Calculated properties

| Formula | Symmetry | System | Functional | Remark | Result |
|---|---|---|---|---|---|
| La<sub>4</sub>IrSe<sub>2</sub>S | P2/m, #10 | - | r2SCAN+SOC | - | density of states within about 0.4 eV of the Fermi level 0.637 states/eV per atom |
| W<sub>2</sub>MoS<sub>4</sub>Te<sub>2</sub> | - | freestanding sheet | r²SCAN | doubtful | electron affinity 3.4 eV |
| Pu2Ni2In | P4/mbm | (100) surface, 3.5 Å film | GGA-PBEsol | not the ground state | work function 2.9 eV |
| Li2PbMnCl6 | R-3 | - | r²SCAN | - | formation energy -1.7 eV/atom |